Computed values

Compound; System; Theory; Result
reconstructed clean m-HfO2(001) surface, subsequently with O exchanged for 2 F (2.8 per nm²); recoil ejection of Hf from the surface, Hf given 17.24 eV along the outward surface normal, 4 Hf-O and 2 Hf-F bonds to the rest of the surface, Δz = 1.21 Å below the highest atom, 1.06 nm² cell, 0 K, single run; r2SCAN molecular dynamics; "gain in potential energy (at 13.74 fs) 2.12 eV; gain in potential energy (at 25.52 fs) 3.67 eV; gain in potential energy (at 41.54 fs) 6.33 eV; gain in potential energy (at 58.96 fs) 8.58 eV; gain in potential energy (at 79.94 fs) 9.83 eV; gain in potential energy (at 109.33 fs) 10.30 eV"
(110) face of silicon with every top atom singly terminated by hydrogen and a subsequent HCl loading of 1.6 nm⁻²; recoil ejection of Cl from the surface, one trajectory with 4.276 eV imparted along the outward normal to the topmost atom, Cl, held to the surface by 1 Cl-Si bond, 1.25 nm² surface cell at 0 K; r2SCAN molecular dynamics; "gain in potential energy (at 10.64 fs) 0.51 eV; gain in potential energy (at 23.34 fs) 1.30 eV; gain in potential energy (at 38.74 fs) 1.84 eV; gain in potential energy (at 69.54 fs) 2.45 eV; gain in potential energy (at 98.14 fs) 3.07 eV; gain in potential energy (at 159.74 fs) 3.11 eV"